DFT results

formula, case, theory, remark, result
the reaction CH3CCH* → CH2CCH* + H* on Al/Cu-terminated θ-CuAl2(101), -, harmonic transition-state theory on r²SCAN+rVV10//rev-vdW-DF2, the same calculation in rev-vdW-DF2 missed its lab check on barriers, "log10 of the rate constant of the forward reaction in s⁻¹ at 200 °C -2.3; log10 of the rate constant of the forward reaction in s⁻¹ at 300 °C 0.4; log10 of the rate constant of the forward reaction in s⁻¹ at 400 °C 2.3; log10 of the site-normalized backward rate constant in s⁻¹ at unit coverages, 300 °C 2.1; log10 of the reaction probability per gas-surface collision at 300 °C 0.0"
amorphous Ga-Zn oxide (Ga:Zn = 1:1), "Zn atom (bonded to 4 O; 3.65 Å from the defect) (the lower in coupling of 2 such) at interstitial H (charge +1; as a hydroxyl; nearest metals Ga at 2.4 Å, Zn at 2.4 Å, Ga at 3.0 Å, Zn at 3.1 Å and Zn at 3.5 Å)", LAK on r²SCAN geometries, such values missed their lab check; a learned potential made the glass, zinc-67 quadrupolar coupling C_Q -31.3 MHz